First-principles data

* gas-phase addition pathway from WOF₄ + H₂ to WH(OH)F₄: transition-state theory with Eckart tunneling on r2SCAN-D4//ωB97X-D3(BJ) (remark: not checked against measurements; may be far slower at low pressure) log10 of the rate constant in cm³ molecule⁻¹ s⁻¹ (100 °C, high-pressure limit) -36.6, log10 of the rate constant in cm³ molecule⁻¹ s⁻¹ (200 °C, high-pressure limit) -31.5, log10 of the rate constant in cm³ molecule⁻¹ s⁻¹ (300 °C, high-pressure limit) -28.1, log10 of the rate constant in cm³ molecule⁻¹ s⁻¹ (400 °C, high-pressure limit) -25.6
* gas-phase oxidative addition RhCp(CO) + CH3OH → RhH(CH3O)Cp(CO): transition-state theory with Eckart tunneling on r2SCAN-D4//ωB97X-D3(BJ) (remark: the same calculation in ωB97M-V missed its lab check on rates; may be far slower at low pressure) log10 of the rate constant in cm³ molecule⁻¹ s⁻¹ (100 °C, high-pressure limit) -11.7, log10 of the rate constant in cm³ molecule⁻¹ s⁻¹ (200 °C, high-pressure limit) -12.4, log10 of the rate constant in cm³ molecule⁻¹ s⁻¹ (300 °C, high-pressure limit) -12.8, log10 of the rate constant in cm³ molecule⁻¹ s⁻¹ (400 °C, high-pressure limit) -13.0
* the gas-phase ligand exchange WCl6 + AlH(CH3)2 → WHCl5 + Al(CH3)2Cl: transition-state theory with Eckart tunneling on PW6B95-D3(BJ)//ωB97X-D3(BJ) (remark: not checked against measurements) log10 of the rate constant in cm³ molecule⁻¹ s⁻¹ (100 °C, high-pressure limit) -15.7, log10 of the rate constant in cm³ molecule⁻¹ s⁻¹ (200 °C, high-pressure limit) -15.3, log10 of the rate constant in cm³ molecule⁻¹ s⁻¹ (300 °C, high-pressure limit) -15.0, log10 of the rate constant in cm³ molecule⁻¹ s⁻¹ (400 °C, high-pressure limit) -14.7
* the gas-phase reaction Ru(C2H5)Cp(CO) + C6H5OH → RuH(OC6H5)(C2H5)Cp(CO), second reactant: a molecular model of a phenolic hydroxyl; surface modeled: an oxidised carbon mask, or a resist: transition-state theory with Eckart tunneling on PW6B95-D3(BJ)//ωB97X-D3(BJ) (remark: not checked against measurements) log10 of the rate constant in cm³ molecule⁻¹ s⁻¹ (100 °C, high-pressure limit) -28.1, log10 of the rate constant in cm³ molecule⁻¹ s⁻¹ (200 °C, high-pressure limit) -25.6, log10 of the rate constant in cm³ molecule⁻¹ s⁻¹ (300 °C, high-pressure limit) -23.9, log10 of the rate constant in cm³ molecule⁻¹ s⁻¹ (400 °C, high-pressure limit) -22.7